DFT results

PBEsol run on Cu2MgCl4 in Aem2, at 1 GPa finished: a-axis length = 7.307 angstrom, b lattice parameter = 7.611 angstrom, unit cell dimension c = 10.44 angstrom, D_calc = 3.355 g/cc, mean NN distance = 2.271 angstrom, min. Mg–1NN distance = 2.326 angstrom
PBEsol run on intermetallic PdCo₃ in No. 194, parallel spin configuration finished: a-axis length = 5.130 angstrom, unit cell dimension c = 4.072 angstrom, D_calc = 10.14 g/cc, mean NN distance = 2.461 angstrom